{"compound": "OsO₂", "space_group": "P4₂/mnm", "expt.": "density = 11.37 g/cm³ (single crystal), cohesive energy = 5.47 eV per atom (heats of formation)", "method": "DFT-PBE", "density ρ [g/cm^3]": 11.33, "formation energy ΔE_cp relative to the most competing phases [meV per atom]": 2, "cohesive energy of the solid [eV per atom]": 5.78, "density of states at the Fermi level [per eV per atom]": 0.47}
{"compound": "K₂AuO", "space_group": "Pnnm", "method": "DFT-HSE06", "computed E_g^dir [eV]": 2.64}
{"compound": "MgB", "space_group": "P6₃/mmc", "method": "DFT-r2SCAN", "heat of formation [eV per atom]": -0.1}
{"compound": "Pd₅Au₂Tl", "space_group": "P4/mmm", "method": "DFT-r2SCAN", "centroid of the occupied gold d states [eV]": -3.92}
{"compound": "NiCr₂S₄", "space_group": "P2₁/m", "method": "r2SCAN+rVV10", "computed band-gap energy [eV]": 0.0}
{"compound": "EuAu₆Si₃", "space_group": "Cmmm", "method": "DFT-r2SCAN", "total magnetic moment per atom [μB/atom]": 0.0}
{"compound": "Ni₃AlO₃N", "space_group": "Pm3̄m", "method": "DFT-r2SCAN", "bulk modulus B [GPa]": 230}
{"compound": "Ta2FePtSn2", "space_group": "R3m", "system": "no spin", "method": "DFT-r2SCAN", "density ρ [g/cm^3]": 12.52, "cohesive energy of the solid [eV per atom]": 5.78}
{"compound": "BeAl₂S₄", "space_group": "I4̄2m", "system": "species: Li", "method": "DFT-r2SCAN", "energy released on reaction with solid lithium [eV per Li atom]": 1.70, "weight gain in the first step of lithium uptake [%]": 5.4}
{"compound": "CsSrLaWO6", "space_group": "F-43m", "method": "DFT-HSE06", "computed E_g^dir [eV]": 3.97}
{"compound": "Cs2CdF4", "space_group": "I4/mmm", "system": "ion: F, by: vacancy, directions: 1", "method": "a learned potential (on structures that it relaxed and DFT didn't)", "F vacancy migration barrier from a machine-learned potential [eV]": 0.33}
{"compound": "Na₂Co(SeO₄)₂·2H₂O", "space_group": "P1̄", "method": "r2SCAN+U", "atomic volume [Å3/atom]": 11}